With DFT-PBE, we obtain for RuRh in P2/m a minimum pair distance r_min around Rh sites of 2.652 Å.